PBEsol run on Mn2SrSb2 (P-3m1) (remark: not the ground state) finished: formation enthalpy = -0.1 eV per atom